Simulation summary

[HSE06] diamond-cubic germanium [Fd-3m, #227], Au at a substitutional site, at the measured lattice, charge 0, spin 1/2, about Cs symmetry, nucleus: Ge with 3 Ge at 2.41 to 2.47 Å and 1 Au at 2.48 Å, 3.89 Å from the atom with the most spin (remark: sensitive to the k-mesh; rough, as it's sensitive to the k-mesh; the isotropic part lacks core polarization): ⁷³Ge Fermi contact hyperfine interaction = 5.74 MHz, uniaxial part (A∥ − A_iso)/2 of the Ge-73 hyperfine tensor = 1.00 MHz
[PBEsol on HSE06 geometries] quartz-type germanium dioxide, Si–Y defect pair (Si(Ge)–Y(Ge)), charge 0, spin 1/2, about C1 symmetry, nucleus: Ge with 4 O at 1.73 to 1.74 Å, 4.42 Å from the atom with the most spin (remark: a lower, rearranged state exists; the isotropic part lacks core polarization): ⁷³Ge Fermi contact hyperfine interaction = 1.22 MHz, uniaxial part (A∥ − A_iso)/2 of the Ge-73 hyperfine tensor = -0.03 MHz